Simulation summary

| compound | space group | theory | remark | energy of mixing from SrZnBiF and SrZnAsF in the P4/nmm structure [meV/atom] |
|---|---|---|---|---|
| Sr2Zn2BiAsF2 | Imma | r²SCAN+D3(BJ) | doubtful: it includes the strain energy of another functional's geometry | 18.60 |